formula; symmetry; system; functional; result
Ga5P4Sb; I-4; -; HSE06; "calculated widest gap near the Fermi level 2.021 eV; calculated gap between filled and empty levels 2.021 eV"
MgAg2SiSe4; I-42m, No. 121; -; optB88-vdW; "calculated widest gap near the Fermi level 0.658 eV; calculated gap between filled and empty levels 0.658 eV"
yttrium scandium copper oxide YScCu2O4; P-3m1, No. 164; -; B1WC; "calculated widest gap near the Fermi level 3.750 eV; calculated gap between filled and empty levels 3.750 eV"
YHBr2; R3m, No. 160; neutral hydrogen monovacancy, 28-site supercell; PBE0; "calculated widest gap near the Fermi level 2.605 eV; calculated gap between filled and empty levels 2.153 eV; net spin moment of the cell 1 μB; largest spin moment on one atom 0.174 μB"